Simulation summary

a stack of amorphous HfO2 between Ru(0001) electrodes, interface 2 by r²SCAN (remark: one small model of the interface) -> Ru-Hf bonds per unit interface area, from electrode Ru to oxide Hf 5.3 per nm², d_avg(Ru-Hf) across the electrode/oxide interface 2.95 angstrom, Ru-O bonds per unit interface area, from electrode Ru to oxide O 7.4 per nm², d_avg(Ru-O) across the electrode/oxide interface 2.18 angstrom